| formula | symmetry | functional | result |
|---|---|---|---|
| CaO$_{4}$Pd$_{2}$ | No. 88 | DFT-PBE | D$_{calc}$ 6.00 g cm⁻³; E$_{compound}$ − E$_{competing}$ phases 67 meV per atom; cohesive energy E$_{c}$ 4.29 eV per atom; Fermi-level density of states 0.83 per eV per atom |
| S$_{3}$SiSr | No. 19 | DFT-HSE06 | calculated bandgap energy 4.21 eV |